crystal & space group & method & Fe orbital moment for magnetization along [1 0 0.06] [Bohr magnetons] & Fe orbital moment for magnetization along [−0.19 0 1] [Bohr magnetons] \\
\hline
LuFeTeO$_6$ & P$\bar{3}$1c, No. 163 & r2SCAN + SOC & 0.014 & 0.014 \\